Simulation summary

When the O-Si pair (O_i–Si_Hf) in ferroelectric orthorhombic HfO2 (charge -1, spin 1/2, about C1 symmetry, nucleus: O with 1 Si at 1.77 Å and 2 Hf at 2.15 to 2.34 Å, 2.48 Å from the atom with the most spin) is calculated with r²SCAN on HSE06 geometries (remark: this charge is never the stable one; the electron may be partly the host's own; in a test radical the isotropic part was over 25% off the all-electron value), the ¹⁷O Fermi contact term is -14.3 MHz and the uniaxial hyperfine constant b of the oxygen-17 nucleus (A∥ = a + 2b) is -7.01 MHz.
We ran r²SCAN on HSE06 geometries on Y on Al's site next to a vacancy of O in α-Al2O3 (R-3c) (charge -1, spin 1/2, about C1 symmetry, nucleus: O with 4 Al at 1.83 to 1.98 Å, 3.15 Å from the atom with the most spin) (remark: in a test radical the isotropic part was over 25% off the all-electron value) and found that its ¹⁷O Fermi contact term is -43.4 MHz and its uniaxial hyperfine constant b of the oxygen-17 nucleus (A∥ = a + 2b) is -3.96 MHz.